- PtCoFe (P3m1): DFT-PBEsol (remark: doubtful) density of states N(E) averaged over approximately E_F ± 0.2 eV 1.187 states/eV per atom, spin polarisation in the vicinity of the Fermi level -65.03 %, maximum atom-resolved spin moment 2.694 μ_B
- HfFeCsF₇ (Cmcm): PBE+U mean atomic volume 16 Å³ per atom
- PdIrSi₂ (Pmn2₁), (001) in-plane biaxial strain of +3%: rSCAN density of states N(E) averaged over approximately E_F ± 0.2 eV 0.163 states/eV per atom
- ScIn3O6 (R3), -0.8% biaxial strain in the (0001) plane: DFT-PBEsol computed E_g^dir 2.118 eV
- AlZn₂LaAs (P4/nmm): PET-OMat-S (machine-learned potential) (remark: without LO-TO splitting) highest-frequency Γ mode without LO–TO splitting 317 cm^-1
- CuLiFBr (P3m1): optB88-vdW (remark: doubtful: it relaxed to a cell whose proportions differ from the given one's by over 8%) mean atomic volume 18 Å³ per atom
- MgCdTe2 (P3m1): DFT (LDA) computed E_g^dir 1.155 eV
- MoWS₄, sheet, under an in-plane biaxial strain of +0.5%: DFT (LDA) total energy per atom referenced to zero strain 0.725 meV atom⁻¹, mean normal membrane stress (tension positive) 0.912 N/m
- MoTiS₂Te₂ (P6̄m2), (0001) in-plane biaxial strain of +1%: DFT-r2SCAN computed energy band gap 0.0 eV
- Li₃N (trilithium nitride) (P6/mmm), (0001) in-plane biaxial strain of +0.5%: DFT-PBEsol computed E_g^dir 1.281 eV
- Bi₂In₂Ni₃ (C2/m): DFT-PBEsol density of states N(E) averaged over approximately E_F ± 0.2 eV 0.494 states/eV per atom
- RuFe (Pm3̄m): DFT-PBEsol (remark: not the ground state) c44 175.2 GPa, maximum atom-resolved spin moment 2.360 μ_B, aggregate shear-wave velocity V_S 3.186 km s⁻¹, Debye temperature from elastic constants 459.0 K